- silver tin fluoride (Ag2SnF7) [C2/c]: DFT (r2SCAN) hole mass (at 14° from a) 1.7 m_e, hole mass (along b) 9.4 m_e, hole mass (at 14° from the normal to the ab plane) 23 m_e
- thallium strontium fluoride (TlSrF5) [C2/c]: DFT (r2SCAN) hole mass (at 17° from [10−1]) 2.8 m_e, hole mass (at 3° from [101]) 20 m_e, hole mass (along b) 30 m_e
- C10H18F6N4Si [P21/c]: r2SCAN+rVV10 hole mass (along a) 1.8 m_e, hole mass (along b) 11 m_e, hole mass (normal to the ab plane) 13 m_e
- bismuth gallium oxide (Bi25GaO39) [P1]: DFT (r2SCAN) hole mass (at 8° from b) 1.8 m_e, hole mass (at 9° from the normal to the bc plane) 2.6 m_e, hole mass (at 6° from the normal to the ab plane) 4.2 m_e